{"compound": "La2FeAlO6", "space_group": "P4/mmm", "method": "HSE06 hybrid DFT", "remark": "doubtful", "magnetization M [μB per atom]": 0.19}
{"compound": "AlBP2", "space_group": "P-4m2, tetragonal", "method": "GGA-PBEsol", "atomic volume [A^3/atom]": 15.7}
{"compound": "Nb", "space_group": "Fm-3m", "expt.": "Nb (Im-3m): density = 8.57 g/cm³ (at STP)", "method": "GGA-PBE", "density ρ [g/cm³]": 8.257, "mean nearest-neighbour distance [Å]": 2.978, "a [Å]": 4.212, "mean bond length between the Nb site and its 12 nearest neighbours [Å]": 2.978}
{"compound": "ordered SrIn0.8Al0.2", "space_group": "P4/mmm, tetragonal", "method": "GGA-PBE", "density of electronic states g(E) within roughly 0.2 eV on either side of the Fermi level [states/eV per atom]": 0.555}
{"compound": "Mo3Al8", "space_group": "C2/m, monoclinic", "system": "-3% uniaxial deformation along [010]", "method": "SevenNet-0 (machine-learned potential)", "remark": "doubtful: it relaxed to a cell whose proportions differ from the given one's by over 8%", "atomic volume [A^3/atom]": 15.2}
{"compound": "ordered In0.75Al0.25P", "space_group": "Cm, monoclinic", "system": "lattice fixed to that of Ga3AlP4", "method": "r2SCAN meta-GGA", "harmonic average of the effective mass of holes over crystal directions [m_0]": 0.285}
{"compound": "L11 NiCu", "space_group": "R-3m", "method": "TPSS", "remark": "doubtful", "magnetization M [μB per atom]": 0.08}
{"compound": "sodium tetrathioarsenate", "space_group": "P-43m, cubic", "method": "GGA-PBEsol", "Hill-averaged shear modulus G_H [GPa]": 3.04, "polycrystalline Young's modulus (Hill) [GPa]": 8.18, "single-crystal elastic constant C11 [GPa]": 19.85, "single-crystal elastic constant C12 [GPa]": 3.16, "single-crystal elastic constant C44 [GPa]": 1.30}